Task: estimate the r2SCAN result for CrFeRuGa in Imm2.
Answer: Drude plasma energy ħΩ_p 3.62 eV, √⟨v_F²⟩ 3.10 ×10⁵ m/s, ρλ 13.5 ×10⁻¹⁶ Ω m², lowest Drude plasma frequency 3.44 eV, maximum plasma frequency 3.77 eV and ρ × λ (best axis) 11.6 ×10⁻¹⁶ Ω m²